Calculated properties

At the DFT (PBE) level, the (100) surface of umangite (Cu3Se2) (12.5 Å thick layer) (remark: doubtful: it includes the strain energy of another functional's geometry) shows a surface energy of 1.09 J/m².